crystal; symmetry; case; method; volume [Å³ per atom]
SnCN2; #166; -; DFT-r2SCAN; 16
K4WO5; #79; (110) in-plane biaxial strain of +1%; DFT-r2SCAN; 18